DFT results

Crystal & Symmetry & System & Functional & Energy of formation [eV per atom] & experimental value \\
\hline
orthorhombic PtAu$_2$O$_5$ & No. 65 & - & DFT-r2SCAN & -0.24 & - \\
monoclinic CuMgCrTe$_3$ & No. 12 & - & r2SCAN+rVV10 & -0.47 & - \\
monoclinic trizinc diantimonide (Zn$_3$Sb$_2$) & No. 12 & without spin polarization & r2SCAN+rVV10 & -0.02 & Zn3Sb2 (phase not stated): formation enthalpy = -30.5 kJ/mol (298 K) \\
monoclinic Rb$_2$(NH$_2$)Cl & No. 11 & - & r2SCAN+rVV10 & -1.04 & - \\
orthorhombic La$_2$Zn$_2$BN$_3$ & No. 63 & - & DFT-r2SCAN & -1.05 & - \\
trigonal Ag$_3$ZrNbS$_5$ & No. 143 & - & r2SCAN+rVV10 & -0.92 & - \\
cubic NbMn & No. 221 & - & DFT-r2SCAN & 0.02 & - \\
orthorhombic LaAuS & No. 63 & - & r2SCAN+rVV10 & -1.65 & - \\
chromium aluminum carbide MAX phase & No. 194 & - & DFT-PBEsol & -0.23 & - \\
orthorhombic Ni$_3$NbO$_6$ & No. 60 & - & r2SCAN+U & -1.77 & - \\
orthorhombic Sn$_2$IrO$_6$ & No. 31 & - & r2SCAN+rVV10 & -1.60 & - \\
ScNi4Si2 & P42/mnm & - & DFT-r2SCAN & -0.66 & - \\
rhombohedral Mo$_4$Sb$_2$Te$_{11}$ & No. 146 & - & optB86b-vdW & -0.14 & - \\
Ge3WN6 & R-3m & - & DFT-r2SCAN & -0.04 & - \\
triclinic TbInZrS$_5$ & No. 2 & - & r2SCAN+rVV10 & -1.58 & - \\
HfNbO4 & I41md, #109 & - & DFT-r2SCAN & -3.21 & - \\
Hf3Si5 & P-62m & - & DFT-r2SCAN & -0.43 & - \\
Cd5SeS4 & R3m & - & r2SCAN+rVV10 & -0.77 & - \\
SrBiCoSbO6 & P21 & - & r2SCAN+U & -1.90 & - \\
orthorhombic Mg$_3$VO$_4$ & No. 65 & - & DFT-r2SCAN & -2.78 & - \\
trigonal InAlSn$_3$N$_4$ & No. 156 & - & r2SCAN+rVV10 & -0.33 & - \\
orthorhombic LaPdCu$_2$ & No. 63 & - & r2SCAN+rVV10 & -0.37 & - \\
trigonal Zr$_2$W$_3$B$_3$ & No. 164 & - & DFT-r2SCAN & -0.34 & - \\
rhombohedral AgZn$_2$InSe$_4$ & No. 160 & - & r2SCAN+rVV10 & -0.63 & - \\